DFT results

| Formula | System | Theory | Remark | Result |
|---|---|---|---|---|
| gas-phase reaction CH3CHO → CH3CO + H | - | ωB97M(2)//PBE0-D3(BJ) | not checked against measurements | reaction enthalpy at 298 K 371.6 kJ mol⁻¹ |
| gas-phase reaction ZnH(nPr) → Zn + C3H8 | - | r2SCAN-D4//PBE0-D3(BJ) | not checked against measurements | reaction enthalpy at 298 K -28.1 kJ mol⁻¹ |
| gas-phase reaction SiMe3(OEt) → SiHMe3 + MeCHO | - | ωB97M-V//PBE0-D3(BJ) | not checked against measurements | reaction enthalpy at 298 K 168.2 kJ mol⁻¹; ΔG (298 K, 1 bar) 120 kJ mol⁻¹; ΔG (500 K, 1 bar) 85 kJ mol⁻¹; ΔG (700 K, 1 bar) 50 kJ mol⁻¹ |
| gas-phase reaction Ti(NMe2)4 → TiH(NMe2)3 + MeN=CH2 | - | PBE0-D3(BJ) | not checked against measurements | reaction enthalpy at 298 K 201.2 kJ mol⁻¹; reaction entropy at a temperature of 298 K and a pressure of 1 bar 166 J/(mol K) |
| gas-phase reaction SiH2(CH3)2 → Si(CH3)2 + H2 | - | rev-vdW-DF2//PBE0-D3(BJ) | not checked against measurements | reaction enthalpy at 298 K 218.1 kJ mol⁻¹ |
| gas-phase reaction Pt(MeCp)(CH3)3 → Pt(MeCp)(CH3)2 + CH3 | - | RPBE//PBE0-D3(BJ) | not checked against measurements | reaction enthalpy at 298 K 172.2 kJ mol⁻¹ |
| gas-phase reaction Ru(C6H6)(chd) → Ru(C6H6) + chd | chd: 1,3-cyclohexadiene | ωB97M-V//PBE0-D3(BJ) | not checked against measurements; unsure, as CCSD(T) disagrees | reaction enthalpy at 298 K 329.9 kJ mol⁻¹ |
| the gas-phase reaction Al(dmap)(CH3)2 → Al(CH3N(CH3)CH2CH(CH2)O)(CH3) + CH4 | dmap: 1-dimethylamino-2-propoxide | optB88-vdW//PBE0-D3(BJ) | not checked against measurements | reaction enthalpy at 298 K 110.0 kJ mol⁻¹ |
| gas-phase reaction InCl3 + HCOOH → In(HCOO)Cl2 + HCl | - | CCSD(T)//ωB97X-D3(BJ) | - | enthalpy of reaction at 298 K -12.1 kJ mol⁻¹ |
| gas-phase reaction In(OMe)3 + H2S → In(OMe)2(SH) + MeOH | - | ωB97M(2)//PBE0-D3(BJ) | not checked against measurements | reaction enthalpy at 298 K -67.7 kJ mol⁻¹ |
| the gas-phase reaction Ti(NMe2)4 + SiH4 → TiH(NMe2)3 + SiH3(NMe2) | - | ωB97M(2)//PBE0-D3(BJ) | not checked against measurements | reaction enthalpy at 298 K 55.3 kJ mol⁻¹ |
| gas-phase reaction Sc(MeCp)3 → Sc(cyclo[C(CH2)CHCHCHCH])(MeCp) + cyclo[C(CH3)CHCH2CHCH] | - | CCSD(T)//PBE0-D3(BJ) | not checked against measurements | reaction enthalpy at 298 K 199.2 kJ mol⁻¹ |